Simulation summary

Within DFT (r2SCAN), Sr3Cu2As4 [C2/m] is found to have a computed electronic band gap of 0.00 eV.
Within r²SCAN+rVV10 shifted to the HSE06 gap, Rb4BeAs2 [R-3m] is found to have a computed optical absorption onset relative to E$_g$ of 0.89 eV, a photon energy hν at the 10 per micron onset of direct absorption of 2.66 eV, an absorption coefficient at 589 nm from direct transitions of 0.43 per μm and a theoretical maximum power conversion efficiency of a 0.5 μm thick solar cell from direct absorption of 12.2 %.
CuLaSe$_2$ [No. 14] was studied in r²SCAN+rVV10, where its single-crystal elastic constant C44 equals 22.7 GPa, its single-crystal elastic constant C55 equals 37.8 GPa, its single-crystal elastic constant C66 equals 22.5 GPa, its single-crystal elastic constant C15 equals -6.1 GPa, its single-crystal elastic constant C25 equals 8.6 GPa and its single-crystal elastic constant C35 equals -5.7 GPa.
Au$_4$Ba$_7$O [No. 12] was studied in DFT (r2SCAN), where its single-crystal elastic constant C11 equals 39.0 GPa, its single-crystal elastic constant C12 equals 12.5 GPa, its single-crystal elastic constant C13 equals 15.7 GPa, its single-crystal elastic constant C22 equals 39.0 GPa, its single-crystal elastic constant C23 equals 25.3 GPa and its single-crystal elastic constant C33 equals 34.7 GPa.